Q: What does r2SCAN give for tetragonal GeNiPd [P4/nmm]?
A: The DOS within ~0.4 eV of E_F is 0.219 states/eV per atom.

Task: estimate the r2SCAN result for trigonal OZr2 [P-3m1].
Answer: a-axis lattice constant 3.276 Å and cell length c 5.195 Å

When Mn4N (Pm-3m) is measured, the saturation moment per atom is 0.2 μB.
Task: estimate the optB86b-vdW result for antiperovskite tetramanganese nitride.
Answer: total magnetic moment per atom 2.31 μ_B/atom

Task: estimate the r2SCAN result for a vanadium-for-zinc substitution in stannite Cu2SiTe4Zn [I-42m] (1 in every 5 substituted).
Answer: a-axis lattice constant 6.008 Å, cell length c 11.83 Å, ⟨d⟩ from the doped site to its 4 NNs 2.711 Å and relative change in volume per atom 0.440 %

As measured, CuGa2O4 (amorphous) has an optical gap of 3.59 eV (film, as-deposited by RF sputtering, not crystallized, Tauc plot).
Q: What does vdW-DF2 give for inverse spinel copper(II) gallate [Imma]?
A: The calculated widest band gap in the vicinity of the Fermi level is 0.205 eV and the calculated occupied-unoccupied gap is 0.205 eV.

Task: estimate the MACE-MPA-0 (machine-learned potential) result for the Pd_Ag defect in trigonal AgAuF6 [P312] (1 in every 6 substituted).
Answer: energy of substitution -0.02 eV

Q: What does PET-OMat-S (machine-learned potential) give for the (100) surface of Na2CdSnS4 [I-4] (16.1 Å film)?
A: The specific surface energy is 0.33 J/m².

Task: estimate the BLYP result for tetragonal Hf2PtV(110) surface [P4/mmm] (film 9.2 angstroms in thickness) (remark: doubtful: it includes the strain energy of another functional's geometry).
Answer: specific surface energy 1.46 J/m²

Task: estimate the r2SCAN result for orthorhombic moly disilicide(001) surface [Pnma] (film 4.2 angstroms in thickness).
Answer: specific surface energy 2.70 J/m²

Task: estimate the HSEsol result for monoclinic F6In2Ti [C2/m].
Answer: calculated minimum direct band gap 2.515 eV

Task: estimate the HISS result for the (001) surface of MgMnF4 [C2/c] (7.3 Å film).
Answer: CBM depth below vacuum 2.34 eV

Task: estimate the HSE06 result for a (100) slab of Co3Ni2Pt4 (slab thickness of about 8 Å, indexed in the ordered cell, Pt atoms nearest the surface replaced with Pd).
Answer: DOS within ~0.2 eV of E_F 0.305 states/eV per atom, spin polarization around the Fermi energy -14.70 % and highest spin magnetic moment among all atomic sites 2.548 μB